Computed values

MnB₂GeO₆ in R3̄, No. 148, Cd_B, 1 of 8 replaced
functional: r²SCAN
unit-cell edge length a: 4.685 angstrom
length of lattice vector c: 14.77 angstrom
mean dopant–neighbour distance over the 3 closest atoms: 2.064 angstrom
change in average atomic volume: 2.168 %

As3Se4 in R-3m, sheet, 2 layers
functional: vdW-DF3-opt1
remark: doubtful
cleavage energy: 0.35 J m⁻²

mullite-type Bi₂Fe₄O₉, As_Bi, 1 of 4 replaced
functional: r2SCAN+rVV10
remark: not the ground state
total spin magnetic moment of the cell: 40 μ_B
largest single-site spin moment (m_max): 4.072 μ_B

Y3MnAl3Si2 in P-62m
functional: PET-OMat-S (machine-learned potential)
remark: not the ground state
elastic stiffness c44: 88.52 GPa
Voigt-Reuss-Hill Poisson ratio ν_VRH: 0.173
longitudinal wave velocity of the polycrystalline aggregate: 6.103 km/s
isotropic aggregate VS: 3.836 km/s
elastic-constant Debye temperature TD: 468.7 K

beta-Si₃N₄
functional: PBE0
computed largest spacing between adjacent energy levels near the Fermi level: 6.657 eV
computed highest occupied to lowest unoccupied eigenvalue gap: 6.657 eV
measured: Si3N4 (amorphous): band gap 5.0 eV (approximate value)

CoNiCu₂ in P6̄m2, No. 187
functional: SevenNet-l3i5 (machine-learned potential)
isotropic shear modulus μ (Hill approximation): 59.95 GPa
VRH Young's modulus: 162.6 GPa
elastic stiffness c11: 281.9 GPa
elastic stiffness c12: 164.1 GPa
elastic stiffness c13: 117.3 GPa
elastic stiffness c33: 334.6 GPa

ordered MgS₀.₂₅Se₀.₇₅ in Pmn2₁, No. 31
functional: GGA-PBEsol
computed largest spacing between adjacent energy levels near the Fermi level: 2.682 eV
computed highest occupied to lowest unoccupied eigenvalue gap: 2.682 eV

ScVO4 in C2/c, Ti substituting for Sc, 1 in 4
functional: r²SCAN
total spin magnetic moment of the cell: 0.998 μ_B
largest single-site spin moment (m_max): 0.925 μ_B

(010)-oriented Ta₃MoAs₃P surface in Cm, No. 8, t_film = 8.4 Å
functional: HSE
computed bandgap: 0.00 eV

(100)-oriented RbK₂NbO₄ surface in I4̄2m, No. 121, t_film = 5.9 Å
functional: HSE
computed bandgap: 4.45 eV

Ba₂MgAu₄Si₃ in P4̄m2, No. 115, neutral V_Si (4-fold site), 40 atoms per supercell, pure elements as reference
functional: r2SCAN+SOC
remark: doubtful: it includes the strain energy of another functional's geometry
formation energy E_f: 1.06 eV

(001)-oriented NiSeS surface in P2₁3, No. 198, t_film = 11.3 Å
functional: GGA-PBEsol
N(E) within ~0.2 eV of EF: 0.642 states/eV per atom